DFT results

1. pristine tungsten (110) substrate, Al atom (bonded to 3 C, and to 3 W of the surface) of intact adsorbed AlMe3, coverage 0.88 per nm²: r²SCAN on r²SCAN+rVV10 geometries (remark: at best metastable, as a reacted form is lower) atoms-in-molecules (AIM) charge on Al in the ground state 2.20 e, Bader charge of Al with the core hole (hole charge included) 1.52 e, ΔN_Bader of the adsorbate (core-hole state minus ground state, overestimates charge transfer) 1.29
2. amorphous Al2O3 with 7.2 OH per nm², surface Al atom (bonded to 5 O, and to N of the adsorbate; 1.8 Å below the adsorbate-free surface's top heavy atom) beside intact adsorbed W(NtBu)2(NMe2)2, coverage 0.45 per nm²: r²SCAN on r²SCAN+rVV10 geometries (remark: one small patch, and a learned potential made the glass; the surface is metastable, as it has a lower form; at best metastable, as a reacted form is lower) atoms-in-molecules (AIM) charge on Al in the ground state 2.50 e, Bader charge of Al with the core hole (hole charge included) 2.91 e
3. wurtzite AlN, B-Y pair (BAl–YAl), charge 0: DFT (r2SCAN) Al Bader charge (one atom, 3.3 Å from the defect center) 2.40 e, N Bader charge (one atom, 3.5 Å from the defect center) -2.31 e, average Bader charge of 2 Al atoms 3.8 Å from the defect center 2.40 e, Al Bader charge (one atom, 4.2 Å from the defect center) 2.40 e
4. zinc-blende AlAs (F-43m), Zn on Al's site, charge -1, atom: Al with 4 As at 2.43 to 2.47 Å, 4.0 Å from the defect: DFT (r2SCAN) QTAIM atomic charge of Al in the ground state 2.02 e, defect-induced change in the Bader charge on aluminum 0.00 e
5. rhombohedral LaAlO3 (R-3c), N on O's site next to N on O's site, charge 0: DFT (r2SCAN) Al Bader charge (one atom, 1.7 Å from the defect center) 2.49 e, average Bader charge of 2 La atoms 2.3 Å from the defect center 2.08 e, average Bader charge of 2 O atoms 2.6 Å from the defect center -1.54 e, Al Bader charge (one atom, 2.8 Å from the defect center) 2.51 e, O Bader charge (one atom, 2.8 Å from the defect center) -1.56 e, Al Bader charge (one atom, 3.1 Å from the defect center) 2.50 e
6. TiSi2 (Cmcm), Al migration by the vacancy mechanism, on Si's site, paired with a vacancy of Si, axes a < c < b: DFT (r2SCAN) q_Bader(Al) at the transition state 1.16 e, transition-state aluminum magnetic moment 0 μ_B, relaxation volume at the saddle point -2.7 Å^3, d_min(Al-Si) at the TS 2.51 Å, d_min(Al-Ti) at the TS 2.69 Å
7. bare Ge(100), with buckled dimers (p(2×2)), Al atom (bonded to 3 C, and to Ge of the surface) of intact adsorbed AlEt3, coverage 0.78 per nm²: r²SCAN on r²SCAN+rVV10 geometries (remark: at best metastable, as a reacted form is lower) atoms-in-molecules (AIM) charge on Al in the ground state 2.21 e, Bader charge of Al with the core hole (hole charge included) 1.97 e, ΔN_Bader of the adsorbate (core-hole state minus ground state, overestimates charge transfer) 0.57
8. rutile (TiO2), Al-H pair (Al(Ti)–H(i)), charge 0, atom: Al with 6 O at 1.87 to 1.96 Å, part of the defect: DFT (r2SCAN) QTAIM atomic charge of Al in the ground state 2.52 e